DFT results

Calculations on Ca8Zn6CdGa [Cmmm] with PET-OMat-S (machine-learned potential) yield a volume per atom of 25 Å^3/atom.

Calculations on Mo2NiAs [P2_1/m] with DFT-r2SCAN yield a N(E) within ~0.2 eV of EF of 0.521 states/eV per atom.

Calculations on Hf2TaNbS8 [P3m1] with r²SCAN+rVV10 yield a volume per atom of 21 Å^3/atom.

Calculations on Mg3CdSn2Se6 [P4mm] with DFT-HSE06 (remark: doubtful: it includes the strain energy of another functional's geometry) yield a formation energy per atom of -0.6 eV atom⁻¹.

With DFT-r2SCAN, we obtain for Ti5Pd2NiSi8 [Pm] ((001) plane strained biaxially by +2%, remaining dimensions unchanged) a N(E) within ~0.4 eV of EF of 0.443 states/eV per atom, an E_strain of 10.88 meV/atom and a direction-averaged in-plane stress σip (positive for tension) of 6.067 GPa.

Calculations on C20H19NO4 [P-1] ((010) plane strained biaxially by -3.6%, remaining dimensions unchanged) with rVV10 yield a mean nearest-neighbour distance of 1.156 Å, a d_min(N–first shell) of 1.028 Å and a maximum first-shell N–neighbour separation r_max of 1.028 Å.

With rMS-RPBEl, we obtain for Ge5Si4C3 [Pm] a calculated E_gap of 0.0 eV.

Calculations on MgAg2TeSe4 [Imma] (Imma atomic arrangement with 62% mixed pairs) with DFT-r2SCAN yield a volume per atom of 22 Å^3/atom.

With rVV10, we obtain for TaRu2 [P6422] a N(E) within ~0.2 eV of EF of 1.234 states/eV per atom.

Calculations on WRuNi2 [I4/mmm] with DFT-r2SCAN yield a volume per atom of 12 Å^3/atom.

Calculations on RbCuFeTe2 [I-4m2] with MACE-MPA-0 (machine-learned potential) (remark: not the ground state) yield a VRH shear modulus G of 14.18 GPa, a Hill Young's modulus EH of 35.60 GPa, a stiffness matrix element C11 of 57.57 GPa, a stiffness matrix element C12 of 5.28 GPa, a stiffness matrix element C13 of 14.00 GPa and a stiffness matrix element C33 of 38.05 GPa.

Calculations on Y3Sb2Bi [P-3m1] with PET-OMat-S (machine-learned potential) yield a VRH shear modulus G of 29.22 GPa, a Hill Young's modulus EH of 74.42 GPa, a stiffness matrix element C11 of 91.54 GPa, a stiffness matrix element C12 of 30.20 GPa, a stiffness matrix element C13 of 42.42 GPa and a stiffness matrix element C33 of 79.07 GPa.